{"compound": "near-interface V_W in a-HfO₂/1L WSe₂", "system": "distance 3.2 Å from interface 1 into the WSe₂ monolayer, site bonded to 6 Se atoms", "method": "HSE06+D3(BJ)", "remark": "one site in one model; this method missed its lab check", "isotropic W-183 hyperfine coupling constant of the atom with the largest spin density, charge state -1 [MHz]": -27.2}